{"compound": "Li2CuP", "space_group": "P63/mmc", "system": "(0001) surface", "method": "r2SCAN+rVV10", "WF [eV]": 1.65}